| compound | space group | system | theory | remark | formation energy per atom [eV/atom] |
|---|---|---|---|---|---|
| In₃GaTe₂SeS | Cm, no. 8 | - | MACE-MPA-0+D3(BJ) (machine-learned potential) | - | -0.40 |
| ordered In₀.₅Ga₀.₅Se | Cm, no. 8 | sheet, 1-layer slab | SevenNet-0+D3(BJ) (machine-learned potential) | - | -0.47 |
| GeBiSbTe₄ | Pm, no. 6 | - | rev-vdW-DF2 | - | -0.14 |
| Bi₂Sb₂Se₃Te₃ | Cm, no. 8 | - | r2SCAN+D3(BJ) | doubtful: it includes the strain energy of another functional's geometry | -0.24 |
| Mn2FeO6 | Cmce | sheet, 1 layer | PBE+D3(BJ) | not the ground state | -1.43 |
| CaY₂Te₂Se₂ | P2/m, no. 10 | - | PET-OMat-S (machine-learned potential) | - | -1.71 |
| ZrPtSe₂Te₂ | Pm, no. 6 | sheet, 1-layer slab | PBEsol | doubtful: it includes the strain energy of another functional's geometry | -0.75 |
| CoNbO₄ | C2/m, no. 12 | - | BLYP | doubtful: it includes the strain energy of another functional's geometry | -2.05 |